Computed values

At the DFT-r2SCAN level, the Zr$_{6}$Ni$_{7}$Sn$_{6}$ (10-11) surface (No. 156) (spin polarization neglected) shows a specific surface energy of 1.90 J/m2. At the DFT-r2SCAN level, the (01-18) surface of SrScZr2N4 (R-3m) shows a specific surface energy of 1.13 J/m2. According to DFT-r2SCAN, the (001) surface of CoPt2Al2 (I4/mmm) has a specific surface energy of 1.69 J/m2. At the DFT-r2SCAN level, the (213) surface plane of Li$_{3}$VO$_{4}$ (lithium orthovanadate) (No. 121) (remark: may be polar) shows a specific surface energy of 0.97 J/m2. According to DFT-PBEsol, the (310) surface of Ca2Cu2Ga (Immm) has a specific surface energy of 0.92 J/m2. At the DFT-r2SCAN level, the K$_{2}$TaNbO$_{6}$ (101) surface (No. 123) shows a specific surface energy of 1.17 J/m2. According to DFT-r2SCAN, the Tl$_{3}$Sc$_{5}$O$_{12}$ (100) surface (No. 6) has a specific surface energy of 1.32 J/m2. According to DFT-r2SCAN, the (110) surface plane of Cs$_{2}$TeI$_{6}$ (cesium tellurium iodide) (No. 225) has a specific surface energy of 0.09 J/m2. At the r2SCAN+U+rVV10 level, the (010) surface of CuCrO4 (P-1) shows a specific surface energy of 0.30 J/m2. According to DFT-r2SCAN, the Be$_{4}$Zn$_{2}$As$_{2}$Te$_{3}$ (101) surface (No. 119) has a specific surface energy of 0.47 J/m2. According to DFT-r2SCAN, the W$_{4}$BeB$_{4}$ (100) surface (No. 38) has a specific surface energy of 2.84 J/m2. At the r2SCAN+rVV10 level, the (213) surface of Cs2SnWN4 (I-4) (remark: may be polar) shows a specific surface energy of 1.10 J/m2. At the r2SCAN+rVV10 level, the CdInF$_{3}$ (100) surface (No. 62) shows a specific surface energy of 0.47 J/m2. At the DFT-r2SCAN level, the MnFe$_{6}$Co (102) surface (No. 123) shows a specific surface energy of 2.50 J/m2. According to DFT-r2SCAN, the HfW$_{2}$B$_{3}$ (113) surface (No. 63) has a specific surface energy of 2.72 J/m2. According to DFT-r2SCAN, the Ba$_{8}$Ag$_{2}$As$_{2}$Se$_{3}$S (201) surface (No. 115) has a specific surface energy of 0.39 J/m2. According to r2SCAN+U+rVV10, the (110) surface plane of CuReO$_{4}$ (copper(I) perrhenate) (No. 62) has a specific surface energy of 0.37 J/m2. According to DFT-r2SCAN, the Sc$_{2}$Zr$_{3}$CoNi$_{4}$Sn$_{5}$ (010) surface (No. 5) has a specific surface energy of 1.61 J/m2. At the DFT-r2SCAN level, the PdReN$_{2}$ (20-23) surface (No. 194) shows a specific surface energy of 2.52 J/m2. According to DFT-r2SCAN, the Os$_{4}$ZnGa$_{6}$Si (13-1) surface (No. 3) (remark: may be polar) has a specific surface energy of 1.81 J/m2. According to DFT-r2SCAN, the (20-23) surface of CaAl3 (P63/mmc) has a specific surface energy of 0.92 J/m2. At the DFT-r2SCAN level, the (110) surface plane of BeSe (beryllium selenide) (No. 136) shows a specific surface energy of 0.45 J/m2. At the DFT-r2SCAN level, the MnFeB (301) surface (No. 69) shows a specific surface energy of 2.47 J/m2. At the r2SCAN+rVV10 level, the Cs$_{2}$CaSnI$_{6}$ (10-1) surface (No. 14) (remark: perhaps lowered by a distortion) shows a specific surface energy of 0.26 J/m2.